Calculated properties

polar orthorhombic (Pca21) HfO2 with S on 1.56% of the anion sites (stress-free, Hf32O63S cell, single domain, axis 1 the long one and 3 along the polarization as counted from fluorite) was studied in LDA (remark: not checked against measurements), where its stress-form piezoelectric constant (e33) equals -1.54 C/m², its stress-form piezoelectric constant (e31) equals -1.24 C/m², its stress-form piezoelectric constant (e32) equals -1.36 C/m², its stress-form piezoelectric constant (e15) equals -0.16 C/m² and its stress-form piezoelectric constant (e24) equals 0.72 C/m².

orthorhombic Pca2_1 HfO₂:Ca (3.12% of cation sites) with compensating vacancies on 1.56% and additional uncompensated vacancies on 3.12% of the O sites (zero stress, single Hf₃₁CaO₆₁ SQS, single domain, axis 1 ∥ long axis, axis 3 ∥ P (fluorite reference)) was studied in LDA (remark: not checked against measurements), where its stress-form piezoelectric constant (e33) equals -1.60 C/m², its stress-form piezoelectric constant (e31) equals -0.99 C/m², its stress-form piezoelectric constant (e32) equals -1.29 C/m², its stress-form piezoelectric constant (e15) equals -0.11 C/m² and its stress-form piezoelectric constant (e24) equals 0.64 C/m².

polar orthorhombic (Pca21) ZrO₂ with Al on 3.12% of the cation sites and V on 3.12% of the cation sites (zero stress, single Zr₃₀AlVO₆₄ SQS, single domain, axis 1 ∥ long axis, axis 3 ∥ P (fluorite reference)) was studied in GGA-PBEsol (remark: not checked against measurements), where its stress-form piezoelectric constant (e33) equals -1.72 C/m², its stress-form piezoelectric constant (e31) equals -2.36 C/m², its stress-form piezoelectric constant (e32) equals -2.03 C/m², its stress-form piezoelectric constant (e15) equals -0.46 C/m² and its stress-form piezoelectric constant (e24) equals 1.01 C/m².

wurtzite ZnO with 8.33% Na on the cation sublattice compensated by V_O on 4.17% of O sites (zero stress, one Zn₄₄Na₄O₄₆ special quasirandom structure (SQS), single-domain) was studied in r²SCAN (remark: not checked against measurements), where its stress-form piezoelectric constant (e33) equals 1.14 C/m², its stress-form piezoelectric constant (e31) equals -0.54 C/m², its stress-form piezoelectric constant (e15) equals -0.45 C/m² and its thin-film piezoelectric stress constant e31,f (clamped) equals -1.11 C/m².

polar orthorhombic ZrO₂ (No. 29) with 1.56% of the anions replaced by C and 1.56% of the O sites vacant to balance charge (fully relaxed (zero stress), Zr₃₂CO₆₂ supercell, single ferroelectric domain, Voigt axes 1 ∥ long lattice vector and 3 ∥ P counted from fluorite) was studied in r²SCAN (remark: not checked against measurements), where its stress-form piezoelectric constant (e33) equals -1.02 C/m², its stress-form piezoelectric constant (e31) equals -1.53 C/m², its stress-form piezoelectric constant (e32) equals -1.58 C/m², its stress-form piezoelectric constant (e15) equals -0.18 C/m² and its stress-form piezoelectric constant (e24) equals 0.88 C/m².

Mg-substituted wurtzite ZnS (50% cation-site substitution) (zero stress, one Zn₂₄Mg₂₄S₄₈ special quasirandom structure (SQS), single-domain) was studied in GGA-PBEsol (remark: not checked against measurements), where its stress-form piezoelectric constant (e33) equals 0.44 C/m², its stress-form piezoelectric constant (e31) equals -0.22 C/m², its stress-form piezoelectric constant (e15) equals -0.17 C/m² and its thin-film piezoelectric stress constant e31,f (clamped) equals -0.41 C/m².

Within HSE, polar orthorhombic (Pca21) HfO2 with La on 6.25% of the cation sites and W on 3.12% of the cation sites (stress-free, one quasi-random Hf29La2WO64 cell, single domain, axis 1 the long one and 3 along the polarization as counted from fluorite) (remark: not checked against measurements) is found to have a stress-form piezoelectric constant (e33) of -1.61 C/m², a stress-form piezoelectric constant (e31) of -2.71 C/m², a stress-form piezoelectric constant (e32) of -1.67 C/m², a stress-form piezoelectric constant (e15) of -0.42 C/m² and a stress-form piezoelectric constant (e24) of 0.43 C/m².

wurtzite ZnO with cerium substituted on 4.17% of cation sites and a compensating cation-vacancy concentration of 4.17% of cation sites (zero stress, one Zn₄₄Ce₂O₄₈ special quasirandom structure (SQS), single-domain) was studied in r2SCAN+rVV10 (remark: not checked against measurements), where its stress-form piezoelectric constant (e33) equals 1.16 C/m², its stress-form piezoelectric constant (e31) equals -0.69 C/m², its stress-form piezoelectric constant (e15) equals -0.54 C/m² and its thin-film piezoelectric stress constant e31,f (clamped) equals -1.27 C/m².

Within r2SCAN+rVV10, polar orthorhombic (Pca21) Hf₀.₅Zr₀.₅O₂ with Y on 12.5% of the cation sites and Mo on 6.25% of the cation sites (zero stress, single Hf₁₃Zr₁₃Y₄Mo₂O₆₄ SQS, single domain, axis 1 ∥ long axis, axis 3 ∥ P (fluorite reference)) (remark: not checked against measurements) is found to have a stress-form piezoelectric constant (e33) of -1.82 C/m², a stress-form piezoelectric constant (e31) of -2.13 C/m², a stress-form piezoelectric constant (e32) of -1.79 C/m², a stress-form piezoelectric constant (e15) of -0.30 C/m² and a stress-form piezoelectric constant (e24) of 0.68 C/m².

Within LDA, polar orthorhombic (Pca21) ZrO₂ with Ge on 3.12% of the cation sites and Ce on 3.12% of the cation sites (zero stress, single Zr₃₀GeCeO₆₄ SQS, single domain, axis 1 ∥ long axis, axis 3 ∥ P (fluorite reference)) (remark: not checked against measurements) is found to have a stress-form piezoelectric constant (e33) of -1.90 C/m², a stress-form piezoelectric constant (e31) of -1.28 C/m², a stress-form piezoelectric constant (e32) of -1.80 C/m², a stress-form piezoelectric constant (e15) of -0.15 C/m² and a stress-form piezoelectric constant (e24) of 0.85 C/m².

polar orthorhombic (Pca21) Hf₀.₂₅Zr₀.₇₅O₂ with Y on 6.25% of the cation sites and compensating vacancies on 1.56% of the O sites (zero stress, single Zr₂₃Hf₇Y₂O₆₃ SQS, single domain, axis 1 ∥ long axis, axis 3 ∥ P (fluorite reference)) was studied in GGA-PBEsol (remark: not checked against measurements), where its stress-form piezoelectric constant (e33) equals -1.36 C/m², its stress-form piezoelectric constant (e31) equals -1.20 C/m², its stress-form piezoelectric constant (e32) equals -1.58 C/m², its stress-form piezoelectric constant (e15) equals -0.18 C/m² and its stress-form piezoelectric constant (e24) equals 0.71 C/m².

polar orthorhombic (Pca21) ZrO₂ with Ga on 12.5% of the cation sites and compensating vacancies on 3.12% of the O sites (coherently strained (111) film, 0% biaxial, disorder represented by one Zr₂₈Ga₄O₆₂ quasirandom cell, single ferroelectric domain, 1-axis long, 3-axis parallel to the fluorite-referenced polarization) was studied in GGA-PBEsol (remark: not checked against measurements; the polar phase is strongly distorted), where its stress-form piezoelectric constant (e33) equals -0.96 C/m², its stress-form piezoelectric constant (e31) equals 0.19 C/m², its stress-form piezoelectric constant (e32) equals -2.09 C/m², its stress-form piezoelectric constant (e15) equals -0.07 C/m² and its stress-form piezoelectric constant (e24) equals 1.06 C/m².

Within GGA-PBEsol, polar orthorhombic (Pca21) HfO₂ with Ca on 3.12% of the cation sites and Mo on 3.12% of the cation sites (zero stress, single Hf₃₀CaMoO₆₄ SQS, single domain, axis 1 ∥ long axis, axis 3 ∥ P (fluorite reference)) (remark: not checked against measurements) is found to have a stress-form piezoelectric constant (e33) of -1.39 C/m², a stress-form piezoelectric constant (e31) of -2.00 C/m², a stress-form piezoelectric constant (e32) of -1.53 C/m², a stress-form piezoelectric constant (e15) of -0.27 C/m² and a stress-form piezoelectric constant (e24) of 0.71 C/m².

Within LDA, polar orthorhombic (Pca21) Hf₀.₅Zr₀.₅O₂ with Mg on 3.12% of the cation sites and Ta on 6.25% of the cation sites (zero stress, single Zr₁₅Hf₁₄Ta₂MgO₆₄ SQS, single domain, axis 1 ∥ long axis, axis 3 ∥ P (fluorite reference)) (remark: not checked against measurements) is found to have a stress-form piezoelectric constant (e33) of -1.61 C/m², a stress-form piezoelectric constant (e31) of -1.33 C/m², a stress-form piezoelectric constant (e32) of -1.53 C/m², a stress-form piezoelectric constant (e15) of -0.18 C/m² and a stress-form piezoelectric constant (e24) of 0.75 C/m².

polar orthorhombic ZrO₂ (No. 29) with 3.12% of the anions replaced by C and 3.12% of the O sites vacant to balance charge (fully relaxed (zero stress), Zr₃₂C₂O₆₀ supercell, single ferroelectric domain, Voigt axes 1 ∥ long lattice vector and 3 ∥ P counted from fluorite) was studied in r2SCAN+rVV10 (remark: not checked against measurements), where its stress-form piezoelectric constant (e33) equals -0.82 C/m², its stress-form piezoelectric constant (e31) equals -0.69 C/m², its stress-form piezoelectric constant (e32) equals -1.28 C/m², its stress-form piezoelectric constant (e15) equals -0.03 C/m² and its stress-form piezoelectric constant (e24) equals 0.93 C/m².

charge-compensated Gd/Ti co-doped polar orthorhombic Hf₀.₅Zr₀.₅O₂ (Pca2_1) with Gd on 6.25% and Ti on 3.12% of cation sites and vacancies on 1.56% of O sites (zero stress, single Zr₁₅Hf₁₄Gd₂TiO₆₃ SQS, single domain, axis 1 ∥ long axis, axis 3 ∥ P (fluorite reference)) was studied in r2SCAN+rVV10 (remark: not checked against measurements; functionals disagree widely), where its stress-form piezoelectric constant (e33) equals -1.22 C/m².